Relaxed structures from a DFT study of the reaction SiMe3(NMe2) → SiMe3* + NMe2* (dissociative adsorption) on bare Ti(0001)

They can include metastable forms and reference structures, such as a clean host or a free molecule. Learned potentials proposed many of the starting structures, and made any amorphous part.

A slab (C5H15NSiTi64, net moment 0.7 μB), relaxed in r2SCAN+rVV10 with the first 32 atoms held:
86
Lattice="11.7103 0 0 -5.8552 10.1414 0 0 0 25" pbc="T T F"
Ti 0 1.69 6
Ti 2.928 1.69 6
Ti 5.855 1.69 6
Ti 8.783 1.69 6
Ti -1.464 4.226 6
Ti 1.464 4.226 6
Ti 4.391 4.226 6
Ti 7.319 4.226 6
Ti -2.928 6.761 6
Ti 0 6.761 6
Ti 2.928 6.761 6
Ti 5.855 6.761 6
Ti -4.391 9.296 6
Ti -1.464 9.296 6
Ti 1.464 9.296 6
Ti 4.391 9.296 6
Ti 1.464 0.845 8.313
Ti 4.391 0.845 8.313
Ti 7.319 0.845 8.313
Ti 10.246 0.845 8.313
Ti 0 3.381 8.313
Ti 2.928 3.381 8.313
Ti 5.855 3.381 8.313
Ti 8.783 3.381 8.313
Ti -1.464 5.916 8.313
Ti 1.464 5.916 8.313
Ti 4.391 5.916 8.313
Ti 7.319 5.916 8.313
Ti -2.928 8.451 8.313
Ti 0 8.451 8.313
Ti 2.928 8.451 8.313
Ti 5.855 8.451 8.313
Ti 7.323 4.277 10.739
Ti 4.407 9.247 10.743
Ti -1.498 9.274 10.729
Ti 5.924 1.636 10.799
Ti 0.008 1.711 10.75
Ti 2.936 1.716 10.759
Ti 8.707 1.669 10.796
Ti -1.448 4.203 10.759
Ti 1.475 4.232 10.783
Ti 4.367 4.203 10.752
Ti -2.942 6.758 10.775
Ti 0.006 6.759 10.751
Ti 2.897 6.804 10.771
Ti 5.884 6.755 10.765
Ti -4.394 9.315 10.769
Ti 1.498 9.371 10.828
Ti 4.395 0.832 12.904
Ti 10.249 0.837 12.876
Ti 5.87 3.368 12.894
Ti 8.769 3.377 12.914
Ti -1.466 5.911 12.946
Ti 4.389 5.92 12.918
Ti -0.001 8.478 12.909
Ti 1.47 0.853 12.962
Ti 0.005 3.382 12.975
Ti 2.926 3.378 12.99
Ti 1.46 5.922 12.963
Ti 7.32 5.914 13.003
Ti -2.937 8.447 12.968
Ti 5.871 8.446 12.963
Ti 2.937 8.484 13.007
Ti 7.319 0.85 13.355
H 2.471 7.786 15.338
H 8.502 2.793 15.57
H -0.625 8.857 15.57
H 3.674 9.084 15.585
H 6.14 2.8 15.657
N 7.319 1.042 15.754
H 5.208 1.305 15.843
H 9.428 1.318 15.899
C 6.119 1.821 16.148
C 8.504 1.851 16.132
C 2.856 8.527 16.06
C -0.189 8.823 16.577
Si 1.486 9.626 16.684
H -0.107 7.769 16.855
H 3.298 7.947 16.876
H 6.09 1.994 17.233
H 8.491 2.103 17.2
H -0.906 9.294 17.254
C 1.84 10.006 18.485
H 8.725 0.182 18.653
H 7.031 0.62 18.909
H 1.687 9.087 19.058

A slab (C5H15NSiTi64, net moment 0.7 μB), relaxed in r2SCAN+rVV10 with the first 32 atoms held:
86
Lattice="11.7103 0 0 -5.8552 10.1414 0 0 0 25" pbc="T T F"
Ti 0 1.69 6
Ti 2.928 1.69 6
Ti 5.855 1.69 6
Ti 8.783 1.69 6
Ti -1.464 4.226 6
Ti 1.464 4.226 6
Ti 4.391 4.226 6
Ti 7.319 4.226 6
Ti -2.928 6.761 6
Ti 0 6.761 6
Ti 2.928 6.761 6
Ti 5.855 6.761 6
Ti -4.391 9.296 6
Ti -1.464 9.296 6
Ti 1.464 9.296 6
Ti 4.391 9.296 6
Ti 1.464 0.845 8.313
Ti 4.391 0.845 8.313
Ti 7.319 0.845 8.313
Ti 10.246 0.845 8.313
Ti 0 3.381 8.313
Ti 2.928 3.381 8.313
Ti 5.855 3.381 8.313
Ti 8.783 3.381 8.313
Ti -1.464 5.916 8.313
Ti 1.464 5.916 8.313
Ti 4.391 5.916 8.313
Ti 7.319 5.916 8.313
Ti -2.928 8.451 8.313
Ti 0 8.451 8.313
Ti 2.928 8.451 8.313
Ti 5.855 8.451 8.313
Ti 2.885 1.674 10.724
Ti 5.858 6.812 10.729
Ti -1.455 9.28 10.747
Ti -0.001 1.695 10.765
Ti 8.797 1.656 10.753
Ti 5.881 1.771 10.822
Ti -1.479 4.241 10.759
Ti 4.46 4.175 10.798
Ti 7.244 4.199 10.804
Ti 1.476 4.255 10.763
Ti -2.909 6.746 10.76
Ti 2.904 6.743 10.757
Ti 0.017 6.757 10.787
Ti -4.393 9.298 10.776
Ti 1.431 9.337 10.771
Ti 4.41 9.296 10.759
Ti 4.384 0.857 12.882
Ti 0.004 3.388 12.945
Ti 2.946 3.365 12.906
Ti 8.766 3.381 12.914
Ti 4.414 5.907 12.893
Ti 7.307 5.92 12.905
Ti 2.923 8.461 12.923
Ti 1.457 0.846 12.976
Ti 10.255 0.843 12.96
Ti 7.315 0.871 12.996
Ti -1.457 5.919 12.977
Ti 1.471 5.913 13.002
Ti -2.929 8.451 12.958
Ti -0.003 8.453 12.969
Ti 5.853 8.458 12.983
Ti 5.859 3.389 13.363
H 8.106 0.94 15.379
H 3.569 3.34 15.566
H 8.739 4.141 15.583
H 4.728 5.394 15.639
H 6.4 0.521 15.681
N 5.674 3.502 15.762
H 6.487 5.469 15.841
H 4.39 1.807 15.909
C 7.292 0.98 16.122
C 4.382 2.875 16.135
C 5.586 4.934 16.142
C 8.539 3.777 16.599
Si 7.009 2.724 16.714
H 9.409 3.191 16.906
H 7.608 0.339 16.951
H 4.163 3.018 17.201
H 8.479 4.654 17.249
H 5.439 5.054 17.225
C 6.49 2.635 18.512
H 5.702 1.901 18.686
H 6.162 3.593 18.92
H 7.36 2.32 19.096

A slab (C5H15NSiTi64, net moment 0.7 μB), relaxed in r2SCAN+rVV10 with the first 32 atoms held:
86
Lattice="11.7103 0 0 -5.8552 10.1414 0 0 0 25" pbc="T T F"
Ti 0 1.69 6
Ti 2.928 1.69 6
Ti 5.855 1.69 6
Ti 8.783 1.69 6
Ti -1.464 4.226 6
Ti 1.464 4.226 6
Ti 4.391 4.226 6
Ti 7.319 4.226 6
Ti -2.928 6.761 6
Ti 0 6.761 6
Ti 2.928 6.761 6
Ti 5.855 6.761 6
Ti -4.391 9.296 6
Ti -1.464 9.296 6
Ti 1.464 9.296 6
Ti 4.391 9.296 6
Ti 1.464 0.845 8.313
Ti 4.391 0.845 8.313
Ti 7.319 0.845 8.313
Ti 10.246 0.845 8.313
Ti 0 3.381 8.313
Ti 2.928 3.381 8.313
Ti 5.855 3.381 8.313
Ti 8.783 3.381 8.313
Ti -1.464 5.916 8.313
Ti 1.464 5.916 8.313
Ti 4.391 5.916 8.313
Ti 7.319 5.916 8.313
Ti -2.928 8.451 8.313
Ti 0 8.451 8.313
Ti 2.928 8.451 8.313
Ti 5.855 8.451 8.313
Ti 2.907 1.644 10.741
Ti 8.815 1.669 10.731
Ti 1.455 4.247 10.75
Ti 5.847 6.813 10.736
Ti -0.004 1.708 10.77
Ti 5.826 1.768 10.825
Ti 4.468 4.205 10.796
Ti 7.25 4.174 10.8
Ti -1.474 4.253 10.761
Ti -2.905 6.744 10.751
Ti 2.912 6.734 10.76
Ti -0.006 6.768 10.784
Ti -4.42 9.291 10.765
Ti -1.435 9.331 10.771
Ti 1.451 9.297 10.753
Ti 4.403 9.297 10.775
Ti 7.319 0.871 12.913
Ti 2.929 3.376 12.876
Ti 8.777 3.368 12.907
Ti 4.409 5.912 12.916
Ti 7.305 5.908 12.89
Ti 2.927 8.445 12.941
Ti -2.929 8.459 12.924
Ti 1.444 0.839 12.963
Ti 10.251 0.842 12.974
Ti 4.383 0.878 12.992
Ti -0.006 3.389 12.96
Ti -1.464 5.919 12.987
Ti 1.459 5.916 12.978
Ti 5.852 8.45 13.001
Ti 0.004 8.457 12.968
Ti 5.854 3.385 13.359
H 4.685 0.242 15.383
H 7.855 1.191 15.572
H 7.122 5.296 15.639
H 4.766 5.393 15.559
H 3.541 1.574 15.682
N 5.866 3.592 15.754
H 7.988 3.762 15.83
H 3.773 3.964 15.904
C 4.36 0.994 16.121
C 7.102 4.32 16.137
C 4.721 4.457 16.129
C 7.422 1.17 16.58
Si 5.785 2.046 16.701
H 7.295 0.119 16.852
H 3.943 0.426 16.959
H 7.145 4.498 17.221
H 4.75 4.718 17.194
H 8.163 1.604 17.256
C 5.474 2.465 18.501
H 4.463 2.837 18.677
H 6.181 3.19 18.909
H 5.586 1.546 19.083

A slab (C5H15NSiTi64, net moment 0.7 μB), relaxed in r2SCAN+rVV10 with the first 32 atoms held:
86
Lattice="11.7103 0 0 -5.8552 10.1414 0 0 0 25" pbc="T T F"
Ti 0 1.69 6
Ti 2.928 1.69 6
Ti 5.855 1.69 6
Ti 8.783 1.69 6
Ti -1.464 4.226 6
Ti 1.464 4.226 6
Ti 4.391 4.226 6
Ti 7.319 4.226 6
Ti -2.928 6.761 6
Ti 0 6.761 6
Ti 2.928 6.761 6
Ti 5.855 6.761 6
Ti -4.391 9.296 6
Ti -1.464 9.296 6
Ti 1.464 9.296 6
Ti 4.391 9.296 6
Ti 1.464 0.845 8.313
Ti 4.391 0.845 8.313
Ti 7.319 0.845 8.313
Ti 10.246 0.845 8.313
Ti 0 3.38 8.313
Ti 2.928 3.38 8.313
Ti 5.855 3.38 8.313
Ti 8.783 3.38 8.313
Ti -1.464 5.916 8.313
Ti 1.464 5.916 8.313
Ti 4.391 5.916 8.313
Ti 7.319 5.916 8.313
Ti -2.928 8.451 8.313
Ti 0 8.451 8.313
Ti 2.928 8.451 8.313
Ti 5.855 8.451 8.313
Ti 7.322 4.267 10.729
Ti -1.507 9.268 10.736
Ti 4.441 9.302 10.741
Ti 8.73 1.628 10.825
Ti -0.045 1.699 10.771
Ti 2.934 1.72 10.752
Ti 5.934 1.655 10.799
Ti -1.458 4.217 10.752
Ti 1.462 4.217 10.783
Ti 4.374 4.205 10.757
Ti 2.911 6.745 10.752
Ti -2.934 6.773 10.775
Ti 0.028 6.76 10.76
Ti 5.841 6.754 10.772
Ti -4.377 9.278 10.767
Ti 1.446 9.374 10.798
Ti 1.46 0.845 12.925
Ti 4.408 0.838 12.895
Ti 5.869 3.383 12.902
Ti 8.762 3.368 12.912
Ti -1.463 5.918 12.944
Ti -0.007 8.469 12.911
Ti 2.936 8.457 12.882
Ti 10.226 0.822 12.99
Ti -0.006 3.384 12.967
Ti 2.927 3.382 12.986
Ti 1.467 5.913 12.98
Ti 4.386 5.906 12.96
Ti 7.319 5.923 12.972
Ti 5.867 8.442 12.966
Ti -2.927 8.452 13
Ti 7.318 0.846 13.359
H 10.576 1.524 15.366
H 5.026 0.902 15.641
H 8.155 3.721 15.585
H 0.346 9.001 15.562
H 4.241 9.987 15.732
N 7.137 0.752 15.758
H 5.86 2.455 15.832
H 2.084 8.925 15.903
C 10.137 0.865 16.133
C 5.861 1.408 16.139
C 1.162 9.463 16.131
C 8.361 3.357 16.6
Si 8.486 1.504 16.712
H 9.308 3.803 16.914
H 10.851 0.858 16.963
H 5.686 1.349 17.222
H 7.574 3.75 17.248
H 0.928 9.346 17.197
C 8.293 1.01 18.51
H 2.675 10.1 18.683
H 7.298 1.206 18.913
H 9 1.602 19.097

A slab (C5H15NSiTi64, net moment 4.9 μB), relaxed in r2SCAN+rVV10 with the first 32 atoms held:
86
Lattice="11.7103 0 0 -5.8552 10.1414 0 0 0 25" pbc="T T F"
Ti 0 1.69 6
Ti 2.928 1.69 6
Ti 5.855 1.69 6
Ti 8.783 1.69 6
Ti -1.464 4.226 6
Ti 1.464 4.226 6
Ti 4.391 4.226 6
Ti 7.319 4.226 6
Ti -2.928 6.761 6
Ti 0 6.761 6
Ti 2.928 6.761 6
Ti 5.855 6.761 6
Ti -4.391 9.296 6
Ti -1.464 9.296 6
Ti 1.464 9.296 6
Ti 4.391 9.296 6
Ti 1.464 0.845 8.313
Ti 4.391 0.845 8.313
Ti 7.319 0.845 8.313
Ti 10.246 0.845 8.313
Ti 0 3.381 8.313
Ti 2.928 3.381 8.313
Ti 5.855 3.381 8.313
Ti 8.783 3.381 8.313
Ti -1.464 5.916 8.313
Ti 1.464 5.916 8.313
Ti 4.391 5.916 8.313
Ti 7.319 5.916 8.313
Ti -2.928 8.451 8.313
Ti 0 8.451 8.313
Ti 2.928 8.451 8.313
Ti 5.855 8.451 8.313
Ti 2.981 1.648 10.748
Ti 1.409 4.199 10.73
Ti 7.253 4.235 10.731
Ti -2.935 6.748 10.728
Ti -0.043 6.808 10.745
Ti -4.396 9.297 10.72
Ti 1.459 9.292 10.744
Ti 4.432 9.3 10.728
Ti 8.76 1.612 10.764
Ti -0.022 1.715 10.788
Ti 5.911 1.72 10.782
Ti -1.444 4.239 10.759
Ti 4.43 4.206 10.759
Ti 2.915 6.71 10.783
Ti 5.829 6.799 10.752
Ti -1.394 9.352 10.819
Ti 8.744 3.337 12.825
Ti 1.493 0.847 12.913
Ti 2.866 3.418 12.874
Ti -1.506 5.935 12.93
Ti 1.384 5.883 12.91
Ti 7.298 5.922 12.91
Ti -2.909 8.482 12.88
Ti 2.951 8.469 12.915
Ti 5.901 8.489 12.944
Ti 10.215 0.804 12.979
Ti -0.033 3.368 13.006
Ti 4.442 5.889 12.958
Ti 4.466 0.985 13.061
Ti 5.819 3.318 13.072
Ti 0.099 8.406 13.053
Ti 7.27 0.723 13.17
H 3.982 7.522 14.538
N 5.857 1.724 14.637
H 6.878 3.653 14.776
H 4.339 0.217 15.001
H -0.656 7.899 15.216
Si 1.802 8.834 15.252
C 6.401 2.844 15.414
C 3.226 7.543 15.392
C 4.907 1.031 15.522
H 2.849 6.529 15.557
C 0.23 7.921 15.885
H 4.176 1.725 15.952
H 7.24 2.539 16.046
H 5.63 3.325 16.03
H 0.45 6.874 16.11
H 3.893 7.809 16.219
H 5.422 0.497 16.323
H 9.079 0.317 16.506
C 2.252 9.995 16.692
H -0.127 8.397 16.805
H 7.388 0.65 16.877
H 2.323 9.404 17.613

A slab (C5H15NSiTi64, net moment 3.8 μB), relaxed in r2SCAN+rVV10 with the first 32 atoms held:
86
Lattice="11.7103 0 0 -5.8552 10.1414 0 0 0 25" pbc="T T F"
Ti 0 1.69 6
Ti 2.928 1.69 6
Ti 5.855 1.69 6
Ti 8.783 1.69 6
Ti -1.464 4.226 6
Ti 1.464 4.226 6
Ti 4.391 4.226 6
Ti 7.319 4.226 6
Ti -2.928 6.761 6
Ti 0 6.761 6
Ti 2.928 6.761 6
Ti 5.855 6.761 6
Ti -4.391 9.296 6
Ti -1.464 9.296 6
Ti 1.464 9.296 6
Ti 4.391 9.296 6
Ti 1.464 0.845 8.313
Ti 4.391 0.845 8.313
Ti 7.319 0.845 8.313
Ti 10.246 0.845 8.313
Ti 0 3.381 8.313
Ti 2.928 3.381 8.313
Ti 5.855 3.381 8.313
Ti 8.783 3.381 8.313
Ti -1.464 5.916 8.313
Ti 1.464 5.916 8.313
Ti 4.391 5.916 8.313
Ti 7.319 5.916 8.313
Ti -2.928 8.451 8.313
Ti 0 8.451 8.313
Ti 2.928 8.451 8.313
Ti 5.855 8.451 8.313
Ti 4.43 4.181 10.738
Ti 7.25 4.24 10.734
Ti 2.892 6.709 10.735
Ti -2.9 6.756 10.748
Ti 5.854 6.799 10.73
Ti -4.411 9.28 10.738
Ti -1.466 9.349 10.749
Ti 4.435 9.272 10.724
Ti 8.743 1.63 10.771
Ti 0.002 1.733 10.788
Ti 3.001 1.653 10.752
Ti 5.944 1.662 10.83
Ti -1.462 4.237 10.769
Ti 1.406 4.237 10.758
Ti 0.014 6.798 10.772
Ti 1.489 9.37 10.774
Ti 1.506 0.826 12.912
Ti 10.203 0.795 12.927
Ti 8.729 3.346 12.858
Ti 2.844 3.412 12.87
Ti 4.426 5.895 12.878
Ti 7.323 5.931 12.905
Ti 2.914 8.418 12.884
Ti -2.903 8.481 12.907
Ti 0.059 8.514 12.949
Ti 5.823 3.306 13.05
Ti -0.045 3.384 13.009
Ti -1.459 5.947 12.959
Ti 1.443 5.923 12.987
Ti 5.871 8.456 12.966
Ti 4.498 0.911 13.094
Ti 7.255 0.782 13.461
N 5.655 1.859 14.709
H 6.641 3.788 14.883
H 4.21 0.272 15.041
H 8.199 1.267 15.316
Si 1.586 8.788 15.271
C 6.055 3.038 15.487
C 4.701 1.135 15.561
H 3.98 7.929 15.582
H 3.908 1.796 15.93
H 5.188 3.552 15.919
H 2.793 6.657 15.896
H -0.879 8.404 15.889
C 7.991 0.385 15.966
C 2.993 7.725 16.011
H 6.756 2.777 16.285
C 0.105 8.187 16.309
H 8.974 0.199 16.407
H 5.206 0.66 16.406
H 0.181 7.101 16.402
H 7.327 0.735 16.759
H 3.046 7.954 17.083
H 0.155 8.615 17.317

A slab (C5H15NSiTi64, net moment 5.6 μB), relaxed in r2SCAN+rVV10 with the first 32 atoms held:
86
Lattice="11.7103 0 0 -5.8552 10.1414 0 0 0 25" pbc="T T F"
Ti 0 1.69 6
Ti 2.928 1.69 6
Ti 5.855 1.69 6
Ti 8.783 1.69 6
Ti -1.464 4.226 6
Ti 1.464 4.226 6
Ti 4.391 4.226 6
Ti 7.319 4.226 6
Ti -2.928 6.761 6
Ti 0 6.761 6
Ti 2.928 6.761 6
Ti 5.855 6.761 6
Ti -4.391 9.296 6
Ti -1.464 9.296 6
Ti 1.464 9.296 6
Ti 4.391 9.296 6
Ti 1.464 0.845 8.313
Ti 4.391 0.845 8.313
Ti 7.319 0.845 8.313
Ti 10.246 0.845 8.313
Ti 0 3.381 8.313
Ti 2.928 3.381 8.313
Ti 5.855 3.381 8.313
Ti 8.783 3.381 8.313
Ti -1.464 5.916 8.313
Ti 1.464 5.916 8.313
Ti 4.391 5.916 8.313
Ti 7.319 5.916 8.313
Ti -2.928 8.451 8.313
Ti 0 8.451 8.313
Ti 2.928 8.451 8.313
Ti 5.855 8.451 8.313
Ti 0.046 1.671 10.739
Ti 8.777 1.744 10.75
Ti 1.472 4.206 10.701
Ti -2.937 6.745 10.683
Ti 5.853 6.793 10.731
Ti 2.945 1.598 10.761
Ti 5.822 1.772 10.806
Ti -1.47 4.201 10.756
Ti 4.439 4.25 10.761
Ti 7.323 4.194 10.794
Ti 0.024 6.811 10.756
Ti 2.905 6.808 10.766
Ti -4.465 9.292 10.754
Ti -1.434 9.276 10.774
Ti 4.315 9.262 10.789
Ti 1.426 9.387 10.831
Ti 10.248 0.886 12.888
Ti 0.033 3.348 12.905
Ti 2.971 3.326 12.87
Ti 1.462 5.812 12.891
Ti -1.474 5.951 12.86
Ti 4.375 5.96 12.913
Ti 7.301 5.957 12.881
Ti -2.953 8.427 12.854
Ti 1.493 0.807 12.966
Ti 4.496 0.783 13.009
Ti 5.761 8.457 12.971
Ti 7.321 1.035 13.093
Ti 8.801 3.407 13.058
Ti 5.87 3.467 13.117
Ti 0.086 8.424 13.118
Ti 2.717 8.435 13.095
H 1.432 7.263 14.028
N -0.028 10.097 14.427
H 7.986 0.179 14.714
H -1.963 4.305 14.75
C 1.28 9.535 14.655
H 5.138 4.005 15.179
H 3.994 0.568 15.297
Si 7.547 2.899 15.352
C 4.993 0.209 15.611
C 8.992 4.152 15.575
H 1.377 9.05 15.63
H 8.62 5.149 15.821
C 5.948 3.804 15.915
H -1.028 9.422 16.165
H 5.421 0.967 16.265
H 6.202 4.783 16.329
H -2.086 3.796 16.394
H 8.965 1.353 16.682
H 5.459 3.218 16.698
C 7.956 1.752 16.817
H 7.286 0.91 16.975
H 7.952 2.358 17.729

A slab (C5H15NSiTi64, net moment 7.2 μB), relaxed in r2SCAN+rVV10 with the first 32 atoms held:
86
Lattice="11.7103 0 0 -5.8552 10.1414 0 0 0 25" pbc="T T F"
Ti 0 1.69 6
Ti 2.928 1.69 6
Ti 5.855 1.69 6
Ti 8.783 1.69 6
Ti -1.464 4.226 6
Ti 1.464 4.226 6
Ti 4.391 4.226 6
Ti 7.319 4.226 6
Ti -2.928 6.761 6
Ti 0 6.761 6
Ti 2.928 6.761 6
Ti 5.855 6.761 6
Ti -4.391 9.296 6
Ti -1.464 9.296 6
Ti 1.464 9.296 6
Ti 4.391 9.296 6
Ti 1.464 0.845 8.313
Ti 4.391 0.845 8.313
Ti 7.319 0.845 8.313
Ti 10.246 0.845 8.313
Ti 0 3.38 8.313
Ti 2.928 3.38 8.313
Ti 5.855 3.38 8.313
Ti 8.783 3.38 8.313
Ti -1.464 5.916 8.313
Ti 1.464 5.916 8.313
Ti 4.391 5.916 8.313
Ti 7.319 5.916 8.313
Ti -2.928 8.451 8.313
Ti 0 8.451 8.313
Ti 2.928 8.451 8.313
Ti 5.855 8.451 8.313
Ti -0.073 1.689 10.742
Ti 2.865 1.704 10.7
Ti 5.867 1.675 10.739
Ti 7.322 4.204 10.677
Ti 2.936 6.67 10.734
Ti -2.836 6.814 10.705
Ti 5.78 6.833 10.698
Ti -1.527 9.245 10.744
Ti 8.718 1.688 10.823
Ti 4.516 4.146 10.822
Ti -1.498 4.236 10.758
Ti 1.533 4.24 10.755
Ti 0.095 6.7 10.754
Ti -4.372 9.192 10.807
Ti 1.442 9.345 10.77
Ti 4.466 9.335 10.787
Ti 4.333 0.827 12.84
Ti 7.331 6.023 12.768
Ti 2.938 8.366 12.832
Ti 1.407 0.798 12.871
Ti 3.012 3.347 12.948
Ti 0.086 3.427 12.878
Ti 4.481 5.861 12.942
Ti -1.452 5.976 12.938
Ti -0.05 8.408 12.894
Ti 10.134 0.905 13.015
Ti 1.514 5.89 13.021
Ti 6.103 3.275 13.143
Ti 8.83 3.488 13.074
Ti 5.855 8.408 13.138
Ti 7.246 0.766 13.157
Ti -2.962 8.413 13.181
H 7.404 4.549 13.872
H 5.624 1.515 13.976
N 8.859 1.699 14.411
C 7.651 2.395 14.483
H 5.035 8.848 15.051
H -2.295 9.065 15.078
Si 7.286 7.344 15.174
H 10.495 0.909 15.497
H 7.312 2.637 15.496
C 9.522 1.383 15.69
C -2.914 8.423 15.755
C 5.747 8.361 15.763
H -2.195 7.757 16.237
H 8.912 0.695 16.28
H 9.709 2.301 16.253
H 6.452 5.299 16.335
H 8.22 5.317 16.287
H 5.108 7.675 16.327
C 7.333 5.935 16.435
H 6.067 9.17 16.425
H -3.279 9.14 16.496
H 7.355 6.348 17.449

A slab (C5H15NSiTi64, net moment 0.7 μB), relaxed in r2SCAN+rVV10 with the first 32 atoms held:
86
Lattice="11.7103 0 0 -5.8552 10.1414 0 0 0 27.5" pbc="T T F"
Ti 0 1.69 6
Ti 2.928 1.69 6
Ti 5.855 1.69 6
Ti 8.783 1.69 6
Ti -1.464 4.226 6
Ti 1.464 4.226 6
Ti 4.391 4.226 6
Ti 7.319 4.226 6
Ti -2.928 6.761 6
Ti 0 6.761 6
Ti 2.928 6.761 6
Ti 5.855 6.761 6
Ti -4.391 9.296 6
Ti -1.464 9.296 6
Ti 1.464 9.296 6
Ti 4.391 9.296 6
Ti 1.464 0.845 8.313
Ti 4.391 0.845 8.313
Ti 7.319 0.845 8.313
Ti 10.246 0.845 8.313
Ti 0 3.381 8.313
Ti 2.928 3.381 8.313
Ti 5.855 3.381 8.313
Ti 8.783 3.381 8.313
Ti -1.464 5.916 8.313
Ti 1.464 5.916 8.313
Ti 4.391 5.916 8.313
Ti 7.319 5.916 8.313
Ti -2.928 8.451 8.313
Ti 0 8.451 8.313
Ti 2.928 8.451 8.313
Ti 5.855 8.451 8.313
Ti 7.323 4.277 10.739
Ti 4.407 9.248 10.743
Ti -1.499 9.274 10.729
Ti 5.924 1.636 10.799
Ti 0.008 1.711 10.75
Ti 2.936 1.716 10.759
Ti 8.707 1.669 10.796
Ti -1.448 4.202 10.759
Ti 1.475 4.232 10.783
Ti 4.367 4.203 10.752
Ti -2.942 6.758 10.775
Ti 0.006 6.759 10.751
Ti 2.897 6.804 10.771
Ti 5.884 6.755 10.765
Ti -4.394 9.314 10.769
Ti 1.498 9.371 10.827
Ti 4.394 0.832 12.904
Ti 10.249 0.837 12.877
Ti 5.87 3.368 12.894
Ti 8.769 3.377 12.914
Ti -1.466 5.911 12.946
Ti 4.389 5.92 12.918
Ti -0.001 8.478 12.909
Ti 1.471 0.853 12.962
Ti 0.005 3.382 12.975
Ti 2.926 3.379 12.99
Ti 1.46 5.922 12.963
Ti 7.32 5.914 13.003
Ti -2.937 8.447 12.968
Ti 5.871 8.446 12.963
Ti 2.937 8.484 13.006
Ti 7.319 0.849 13.355
H 2.477 7.786 15.337
H 8.497 2.793 15.57
H -0.62 8.847 15.571
H 3.678 9.085 15.586
H 6.136 2.796 15.657
N 7.318 1.04 15.755
H 5.207 1.298 15.842
H 9.426 1.32 15.9
C 6.116 1.816 16.148
C 8.501 1.852 16.132
C 2.86 8.527 16.06
C -0.184 8.817 16.578
Si 1.489 9.624 16.684
H -0.1 7.764 16.86
H 3.302 7.947 16.876
H 6.086 1.988 17.233
H 8.487 2.105 17.2
H -0.903 9.289 17.254
C 1.843 10.005 18.485
H 8.728 0.183 18.652
H 7.033 0.619 18.909
H 1.692 9.086 19.058

A slab (C5H15NSiTi64, net moment 0.7 μB), relaxed in r2SCAN+rVV10 with the first 32 atoms held:
86
Lattice="11.7103 0 0 -5.8552 10.1414 0 0 0 27.5" pbc="T T F"
Ti 0 1.69 6
Ti 2.928 1.69 6
Ti 5.855 1.69 6
Ti 8.783 1.69 6
Ti -1.464 4.226 6
Ti 1.464 4.226 6
Ti 4.391 4.226 6
Ti 7.319 4.226 6
Ti -2.928 6.761 6
Ti 0 6.761 6
Ti 2.928 6.761 6
Ti 5.855 6.761 6
Ti -4.391 9.296 6
Ti -1.464 9.296 6
Ti 1.464 9.296 6
Ti 4.391 9.296 6
Ti 1.464 0.845 8.313
Ti 4.391 0.845 8.313
Ti 7.319 0.845 8.313
Ti 10.246 0.845 8.313
Ti 0 3.381 8.313
Ti 2.928 3.381 8.313
Ti 5.855 3.381 8.313
Ti 8.783 3.381 8.313
Ti -1.464 5.916 8.313
Ti 1.464 5.916 8.313
Ti 4.391 5.916 8.313
Ti 7.319 5.916 8.313
Ti -2.928 8.451 8.313
Ti 0 8.451 8.313
Ti 2.928 8.451 8.313
Ti 5.855 8.451 8.313
Ti 4.371 4.232 10.745
Ti 7.33 4.272 10.724
Ti 4.433 9.269 10.729
Ti 5.906 1.626 10.823
Ti -0.006 1.722 10.755
Ti 2.981 1.701 10.771
Ti 8.701 1.66 10.799
Ti -1.447 4.199 10.765
Ti 1.447 4.215 10.787
Ti -2.923 6.761 10.767
Ti 0.017 6.766 10.755
Ti 2.903 6.753 10.76
Ti 5.853 6.761 10.778
Ti -4.404 9.278 10.76
Ti -1.505 9.307 10.752
Ti 1.477 9.376 10.802
Ti 1.471 0.846 12.919
Ti 10.225 0.832 12.892
Ti 5.867 3.386 12.877
Ti 8.758 3.375 12.912
Ti -1.46 5.911 12.946
Ti 0.004 8.467 12.907
Ti 2.934 8.462 12.905
Ti 4.413 0.837 13.003
Ti -0.008 3.376 13.003
Ti 2.929 3.389 12.966
Ti 1.459 5.913 12.977
Ti 4.387 5.924 12.961
Ti 7.322 5.926 12.975
Ti -2.933 8.447 12.962
Ti 5.86 8.45 12.986
Ti 7.316 0.833 13.362
H 4.009 0.176 15.359
H 4.592 1.849 15.577
H 8.461 2.781 15.574
H 0.498 8.098 15.562
H 9.593 0.709 15.665
N 7.485 0.908 15.759
H 2.867 9.318 15.839
H 6.725 2.894 15.913
C 4.487 0.873 16.069
C 7.634 2.335 16.139
C 8.741 0.221 16.151
C 0.326 8.473 16.579
Si 6.105 0.187 16.689
H 3.772 1.003 16.887
H -0.626 8.055 16.917
H 8.903 0.27 17.237
H 7.868 2.441 17.206
H 1.116 8.06 17.211
C 6.279 0.67 18.491
H 6.079 1.729 18.662
H 7.258 0.435 18.913
H 5.538 0.104 19.063
